Computed values

Crystal, System, Functional, Remark, Result
added Sc atom in a-Si3N4, "cell average, taking the minimum-energy configuration from each cell", PBEsol on r2SCAN geometries, not checked against measurements; a learned potential made the glass; the guest binds to a flaw of the glass in some cells; charge or spin leaves the guest in some cells, E(+/0) - E_VBM 2.23 eV
bare Mo(110), "reaction SiH3(NiPr2) → SiH2(NiPr2)* + H* (SiH3(NiPr2) = (diisopropylamino)silane) at a full inhibitor layer of (dimethylamino)trimethylsilane (bound by SiMe3(NMe2) → SiC5H14N* + ½ H2; 2.0 per nm²), less one molecule per cell,, 1.54 nm² cell, gas at 10 Pa", transition-state theory on rev-vdW-DF2//r2SCAN+rVV10, not checked against measurements; an upper limit; with estimated vibrations, log10 of the reaction probability at 250 °C 0.0
decomposition of adsorbed CH2OH to adsorbed CH2 and adsorbed OH on Al/Co-terminated CoAl(110), -, harmonic transition-state theory on RPBE//rev-vdW-DF2, -, "log10 kf(200 °C) in s⁻¹ 12.3; log10 kf(300 °C) in s⁻¹ 12.4; log10 kf(400 °C) in s⁻¹ 12.5; 300 °C reverse rate constant per site at unit coverages, log10(k/s⁻¹) 4.7"
(101) surface of α-cristobalite SiO2 with 4.9 Q³ silanols/nm², "band of the O-H stretch of weakly hydrogen-bonded OH bonded to Si (2 modes per cell) at the reacting site after the step O-H* + Si(nPr)Cl3 → O-SiCl3* + C3H8, simulation cell of 1.6 nm²", rev-vdW-DF2, such values missed their lab check in r2SCAN+rVV10; the product may have lower forms, intensity-weighted mean harmonic frequency 3616 cm⁻¹